DFT results

ordered TaSi₀.₅Ge₀.₅ (Pmm2)
functional: DFT (PBEsol)
D(E) averaged from about 0.4 eV below to about 0.4 eV above E_F: 0.383 states/eV per atom

BaSr3Zn2 (C2/m), neutral Sr vacancy (site 3 of 3), 36-atom cell
functional: DFT (PBEsol)
D(E) averaged from about 0.4 eV below to about 0.4 eV above E_F: 1.193 states/eV per atom

Hf2ZrNbN4 (I-4m2), neutral N interstitial, 32-atom cell
functional: DFT (r2SCAN)
D(E) averaged from about 0.4 eV below to about 0.4 eV above E_F: 0.321 states/eV per atom

V10Si6C (P-31m), Ta substituting for V (site 3 of 3), 1 in 20
functional: hybrid DFT (HSE06)
D(E) averaged from about 0.4 eV below to about 0.4 eV above E_F: 0.473 states/eV per atom

Rh₂PtAl (I4̄m2), neutral aluminum antisite on the platinum site, 32-atom host supercell
functional: DFT (PBEsol)
D(E) averaged from about 0.4 eV below to about 0.4 eV above E_F: 0.920 states/eV per atom

4H-NbSe₂ (P6̄m2), tungsten replacing niobium (site 3 of 3), substituted fraction x = 1/12
functional: DFT-LDA
D(E) averaged from about 0.4 eV below to about 0.4 eV above E_F: 0.714 states/eV per atom

In₅N₄P (Cm)
functional: DFT (r2SCAN)
D(E) averaged from about 0.4 eV below to about 0.4 eV above E_F: 0.070 states/eV per atom

YWC2 (Pnma), Si substituting for C (next to 2 W), 1 in 16
functional: DFT (PBEsol)
D(E) averaged from about 0.4 eV below to about 0.4 eV above E_F: 0.317 states/eV per atom

LaPd3Ni2 (P6/mmm)
functional: vdW-DF-C09
D(E) averaged from about 0.4 eV below to about 0.4 eV above E_F: 1.136 states/eV per atom

SrCo2Ga9 (P6/mmm), Fe substituting for Co, 1 in 4
functional: r2SCAN+SOC
D(E) averaged from about 0.4 eV below to about 0.4 eV above E_F: 0.227 states/eV per atom

La₂ScPt₄Ga₃ (P4̄m2), neutral scandium antisite on the platinum site (site 2 of 3), 30-atom host supercell
functional: hybrid DFT (HSE06)
D(E) averaged from about 0.4 eV below to about 0.4 eV above E_F: 0.521 states/eV per atom

ordered Hf₀.₅Zr₀.₅Ga₃ (P4/mmm), tin replacing gallium (next to 8 Ga and 4 Hf), substituted fraction x = 1/24
functional: BEEF-vdW
D(E) averaged from about 0.4 eV below to about 0.4 eV above E_F: 0.444 states/eV per atom